Compound, Symmetry, System, Functional, Remark, Surface energy σ [J m⁻²], experimental value
Ga5PAs3Sb, R3m, "(11-20) facet, 8.1 Å film", r2SCAN+rVV10+SOC, doubtful: it includes the strain energy of another functional's geometry, 0.76, -
MgLaAgIn, F-43m, "(110) facet, 12.9 Å film", r2SCAN+SOC, -, 0.85, -
VNi5, Cmmm, "(100) facet, 5.2 Å film", PBEsol, -, 2.87, -
ZrTi2Ni9, R-3m, "(0001) surface, 18.7 Å film", r2SCAN+SOC, -, 2.47, -
monoclinic NiCo2Se4, C2/m, "(001) facet, 5.3 Å film", PET-OMat-S (machine-learned potential), -, 0.64, -
CaPdGa2Ge, I4mm, "(100) facet, 8.2 Å film", vdW-DF3-opt1, -, 1.03, -
aluminum oxide, C2/c, "(010) facet, 8.6 Å film", r2SCAN+D3(BJ)-ATM, -, 1.94, Al2O3 (phase not stated): mean surface energy = 0.905 J/m² (polycrystal)
zinc metagermanate, Pnma, "(001) facet, 10.0 Å film", SCAN+rVV10, doubtful: it includes the strain energy of another functional's geometry, 1.65, -